## homogeneous gas-phase protolytic reaction between In(CH<sub>3</sub>)<sub>2</sub>I and HI producing In(CH<sub>3</sub>)I<sub>2</sub> and CH<sub>4</sub>
ωB97X-D3(BJ) results
In-I distance (new bond in the first product): 2.62 Å
In-I Mayer bond order (new bond in the first product): 1.06
Hirshfeld charge on the In in the first product: 0.49 e
H-C distance (new bond in the second product): 1.10 Å
H-C Mayer bond order (new bond in the second product): 1.00